First-principles data

| compound | case | method | remark | result |
|---|---|---|---|---|
| amorphous ZnSnO3 | one H2O molecule | transition-state theory on r²SCAN+rVV10 | not checked against measurements; a learned potential made the glass; may hold only below about 10^5 Pa; for the intact gas, which may also react with the glass; may be too low, as a cell with no path isn't counted; uncertain by an order of magnitude or more; a real film may be far more permeable | base-10 log of the permeability in mol/(m s Pa) at 25 °C in the dilute-gas limit, median over one simulation cell -59.9 |
| non-crystalline SiOₓ of composition x = 1.75 (Si40O70 cell) | one He atom, at one cell's bottleneck, in a ring of 8 Si and 7 O atoms, centred 2.25 Å from the nearest atom of the undisturbed glass, closest contact He to O 2.35 Å | transition-state theory on r²SCAN+rVV10 | not checked against measurements; the glass is a bond-switching model; uncertain by an order of magnitude or more; a real film may be far more permeable | common logarithm of that cell's permeation coefficient in mol/(m s Pa) for a dilute gas at 25 °C -17.4; common logarithm of that cell's permeation coefficient in mol/(m s Pa) for a dilute gas at 200 °C -15.9; common logarithm of that cell's permeation coefficient in mol/(m s Pa) for a dilute gas at 400 °C -15.1; common logarithm of that cell's permeation coefficient in mol/(m s Pa) for a dilute gas at 900 °C -14.2 |
| GeSe2 in the amorphous state | one CH4 molecule | transition-state theory on rev-vdW-DF2 on r²SCAN+rVV10 geometries | not checked against measurements; a learned potential made the glass; uncertain by an order of magnitude or more; a real film may be far more permeable; in some cells the gas only turns or shifts at the saddle, or the barrier is only a lower bound for its path, or a lower path may be missing | base-10 logarithm of the dilute-gas permeability P in mol/(m s Pa) at 25 °C, median across 5 cells -30.6; base-10 logarithm of the dilute-gas permeability P in mol/(m s Pa) at 200 °C, median across 5 cells -24.7; base-10 logarithm of the dilute-gas permeability P in mol/(m s Pa) at 400 °C, median across 5 cells -21.6 |
| WO3 in the amorphous state | one H2 molecule, one amorphous cell, at the diffusion path's bottleneck, nearest atom 3.17 Å from its center in the gas-free matrix, minimum penetrant–matrix distance H–O 3.09 Å | transition-state theory on r²SCAN+rVV10 | not checked against measurements; a learned potential made the glass; its cells are open ones, with large voids; may be far too high, as there is hardly a barrier; a lower path may be missing; the top is approximate, as no saddle converged; uncertain by an order of magnitude or more; a real film may be far more permeable | common logarithm of that cell's permeation coefficient in mol/(m s Pa) for a dilute gas at 25 °C -11.2; common logarithm of that cell's permeation coefficient in mol/(m s Pa) for a dilute gas at 200 °C -11.2; common logarithm of that cell's permeation coefficient in mol/(m s Pa) for a dilute gas at 400 °C -11.1 |
| amorphous Y2Si2O7 | one H2O molecule | transition-state theory on rev-vdW-DF2 on r²SCAN+rVV10 geometries | not checked against measurements; a learned potential made the glass; for the intact gas, which may also react with the glass; uncertain by an order of magnitude or more; a real film may be far more permeable; in some cells the gas reacts beyond the saddle, or a lower path may be missing, or what the saddle joins is unconfirmed, or the barrier is only a lower bound for its path, or one of the path's saddles is unconfirmed, so the barrier may be too low, or the top is approximate, as no saddle converged | base-10 logarithm of the dilute-gas permeability P in mol/(m s Pa) at 200 °C, median across 5 cells -31.7; base-10 logarithm of the dilute-gas permeability P in mol/(m s Pa) at 400 °C, median across 5 cells -27.1; base-10 logarithm of the dilute-gas permeability P in mol/(m s Pa) at 900 °C, median across 5 cells -22.4 |
| SnO2 in the amorphous state | one N2 molecule | transition-state theory on r²SCAN on r²SCAN+rVV10 geometries | not checked against measurements; a learned potential made the glass; for the intact gas, which may also react with the glass; uncertain by an order of magnitude or more; a real film may be far more permeable; in some cells a lower path may be missing, or what the saddle joins is unconfirmed, or the top is approximate, as no saddle converged | base-10 logarithm of the dilute-gas permeability P in mol/(m s Pa) at 25 °C, median across 5 cells -104.6; base-10 logarithm of the dilute-gas permeability P in mol/(m s Pa) at 200 °C, median across 5 cells -71.8; base-10 logarithm of the dilute-gas permeability P in mol/(m s Pa) at 400 °C, median across 5 cells -55.1 |
| Al3O3N in the amorphous state | one N2 molecule, at one cell's bottleneck, in a ring of 5 Al, 1 N and 4 O atoms, centred 1.27 Å from the nearest atom of the undisturbed glass, closest contact N to Al 2.04 Å | transition-state theory on r²SCAN+rVV10 | not checked against measurements; a learned potential made the glass; bonds of the glass change; for the intact gas, which may also react with the glass; the gas is partly an ion, which semilocal DFT favours; one of the path's saddles is unconfirmed, so the barrier may be too low; a lower path may be missing; uncertain by an order of magnitude or more; a real film may be far more permeable | common logarithm of that cell's permeation coefficient in mol/(m s Pa) for a dilute gas at 25 °C -106.6; common logarithm of that cell's permeation coefficient in mol/(m s Pa) for a dilute gas at 200 °C -73.0; common logarithm of that cell's permeation coefficient in mol/(m s Pa) for a dilute gas at 400 °C -56.0 |
| Ta3N5 in the amorphous state | one H2 molecule, at one cell's bottleneck, in a ring of 4 Ta and 4 N atoms, centred 1.98 Å from the nearest atom of the undisturbed glass, closest contact H to N 1.89 Å | transition-state theory on r²SCAN+rVV10 | not checked against measurements; a learned potential made the glass; for the intact gas, which may also react with the glass; uncertain by an order of magnitude or more; a real film may be far more permeable | common logarithm of that cell's permeation coefficient in mol/(m s Pa) for a dilute gas at 25 °C -49.4; common logarithm of that cell's permeation coefficient in mol/(m s Pa) for a dilute gas at 200 °C -36.2; common logarithm of that cell's permeation coefficient in mol/(m s Pa) for a dilute gas at 400 °C -29.5 |
| Al2O3 in the amorphous state | one triplet O2 molecule, one amorphous cell, at the diffusion path's bottleneck, nearest atom 1.63 Å from its center in the gas-free matrix, minimum penetrant–matrix distance O–Al 2.02 Å | transition-state theory on r²SCAN+rVV10 | not checked against measurements; a learned potential made the glass; bonds of the glass change; the search can miss sites where the gas takes an electron or reacts; for the intact gas, which may also react with the glass; what the saddle joins is unconfirmed; the gas is partly an ion, which semilocal DFT favours; some of the gas's spin passes to the glass; the barrier is only a lower bound for its path; a lower path may be missing; the top is approximate, as no saddle converged; uncertain by an order of magnitude or more; a real film may be far more permeable | common logarithm of that cell's permeation coefficient in mol/(m s Pa) for a dilute gas at 25 °C -89.5; common logarithm of that cell's permeation coefficient in mol/(m s Pa) for a dilute gas at 200 °C -62.4; common logarithm of that cell's permeation coefficient in mol/(m s Pa) for a dilute gas at 400 °C -48.6 |
| amorphous SiOₓ with x = 1.5 (modelled as Si44O66) | one triplet O2 molecule | transition-state theory on rev-vdW-DF2 on r²SCAN+rVV10 geometries | not checked against measurements; the glass is a bond-switching model; the search can miss sites where the gas takes an electron or reacts; uncertain by an order of magnitude or more; a real film may be far more permeable | base-10 logarithm of the dilute-gas permeability P in mol/(m s Pa) at 25 °C, median across 5 cells -28.2; base-10 logarithm of the dilute-gas permeability P in mol/(m s Pa) at 200 °C, median across 5 cells -23.4; base-10 logarithm of the dilute-gas permeability P in mol/(m s Pa) at 400 °C, median across 5 cells -20.9; base-10 logarithm of the dilute-gas permeability P in mol/(m s Pa) at 900 °C, median across 5 cells -18.2 |
| CaMgSi2O6 in the amorphous state | one H2O molecule, at one cell's bottleneck, in a ring of 4 Ca, 1 Si and 5 O atoms, centred 1.83 Å from the nearest atom of the undisturbed glass, closest contact H to O 1.47 Å | transition-state theory on r²SCAN+rVV10 | not checked against measurements; a learned potential made the glass; bonds of the glass change; for the intact gas, which may also react with the glass; uncertain by an order of magnitude or more; a real film may be far more permeable | common logarithm of that cell's permeation coefficient in mol/(m s Pa) for a dilute gas at 200 °C -20.0; common logarithm of that cell's permeation coefficient in mol/(m s Pa) for a dilute gas at 400 °C -18.9; common logarithm of that cell's permeation coefficient in mol/(m s Pa) for a dilute gas at 900 °C -17.7 |
| amorphous SiBCN containing 8 atomic percent hydrogen (modeled as Si28B24N54C8H10) | one NO molecule | transition-state theory on r²SCAN+rVV10 | not checked against measurements; the glass is a bond-switching model; the search can miss sites where the gas takes an electron or reacts; for the intact gas, which may also react with the glass; may be too low, as a cell with no path isn't counted; uncertain by an order of magnitude or more; a real film may be far more permeable; in some cells what the saddle joins is unconfirmed, or the barrier is only a lower bound for its path, or the top is approximate, as no saddle converged | base-10 logarithm of the dilute-gas permeability P in mol/(m s Pa) at 200 °C, median across 4 cells -23.8; base-10 logarithm of the dilute-gas permeability P in mol/(m s Pa) at 400 °C, median across 4 cells -21.3 |
| amorphous La2Si2O7 | one H2 molecule | transition-state theory on rev-vdW-DF2 on r²SCAN+rVV10 geometries | not checked against measurements; a learned potential made the glass; uncertain by an order of magnitude or more; a real film may be far more permeable; in some cells a lower path may be missing, or the barrier is only a lower bound for its path, or a structure isn't fully relaxed, or the top is approximate, as no saddle converged | base-10 logarithm of the dilute-gas permeability P in mol/(m s Pa) at 25 °C, median across 5 cells -33.1; base-10 logarithm of the dilute-gas permeability P in mol/(m s Pa) at 200 °C, median across 5 cells -25.7; base-10 logarithm of the dilute-gas permeability P in mol/(m s Pa) at 400 °C, median across 5 cells -22.0; base-10 logarithm of the dilute-gas permeability P in mol/(m s Pa) at 900 °C, median across 5 cells -18.1 |
| Si30B8O72 glass (a borosilicate with cation ratio B:Si = 4:15) | one CO2 molecule | transition-state theory on rev-vdW-DF2 on r²SCAN+rVV10 geometries | not checked against measurements; the glass is a bond-switching model; uncertain by an order of magnitude or more; a real film may be far more permeable | base-10 logarithm of the dilute-gas permeability P in mol/(m s Pa) at 200 °C, median across 5 cells -25.5; base-10 logarithm of the dilute-gas permeability P in mol/(m s Pa) at 400 °C, median across 5 cells -22.6; base-10 logarithm of the dilute-gas permeability P in mol/(m s Pa) at 900 °C, median across 5 cells -19.6 |
| ZrSiO4 in the amorphous state | one Ne atom, at one cell's bottleneck, in a ring of 5 Zr, 4 Si and 9 O atoms, centred 2.06 Å from the nearest atom of the undisturbed glass, closest contact Ne to O 2.34 Å | transition-state theory on r²SCAN+rVV10 | not checked against measurements; a learned potential made the glass; uncertain by an order of magnitude or more; a real film may be far more permeable | common logarithm of that cell's permeation coefficient in mol/(m s Pa) for a dilute gas at 25 °C -27.3; common logarithm of that cell's permeation coefficient in mol/(m s Pa) for a dilute gas at 200 °C -22.3; common logarithm of that cell's permeation coefficient in mol/(m s Pa) for a dilute gas at 400 °C -19.8; common logarithm of that cell's permeation coefficient in mol/(m s Pa) for a dilute gas at 900 °C -17.2 |
| regular-density glassy SiO2 (structure created by bond switching) | one HCl molecule | transition-state theory on r²SCAN+rVV10 | not checked against measurements; the glass is a bond-switching model; uncertain by an order of magnitude or more; a real film may be far more permeable; in some cells the gas only turns or shifts at the saddle, or the top is approximate, as no saddle converged | base-10 logarithm of the dilute-gas permeability P in mol/(m s Pa) at 200 °C, median across 5 cells -26.8; base-10 logarithm of the dilute-gas permeability P in mol/(m s Pa) at 400 °C, median across 5 cells -23.4; base-10 logarithm of the dilute-gas permeability P in mol/(m s Pa) at 900 °C, median across 5 cells -19.9 |
| Hf2Si2O5N2 in the amorphous state | one He atom, at one cell's bottleneck, in a ring of 2 Hf, 2 Si, 1 N and 3 O atoms, centred 1.87 Å from the nearest atom of the undisturbed glass, closest contact He to O 2.06 Å | transition-state theory on r²SCAN+rVV10 | not checked against measurements; a learned potential made the glass; uncertain by an order of magnitude or more; a real film may be far more permeable | common logarithm of that cell's permeation coefficient in mol/(m s Pa) for a dilute gas at 25 °C -37.4; common logarithm of that cell's permeation coefficient in mol/(m s Pa) for a dilute gas at 200 °C -28.6; common logarithm of that cell's permeation coefficient in mol/(m s Pa) for a dilute gas at 400 °C -24.1; common logarithm of that cell's permeation coefficient in mol/(m s Pa) for a dilute gas at 900 °C -19.6 |
| Si4O5N2 in the amorphous state | one NH3 molecule, at one cell's bottleneck, in a ring of 7 Si, 3 N and 4 O atoms, centred 1.95 Å from the nearest atom of the undisturbed glass, closest contact H to O 2.32 Å | transition-state theory on r²SCAN+rVV10 | not checked against measurements; a learned potential made the glass; may hold only below about 10^-3 Pa; uncertain by an order of magnitude or more; a real film may be far more permeable | common logarithm of that cell's permeation coefficient in mol/(m s Pa) for a dilute gas at 25 °C -26.4 |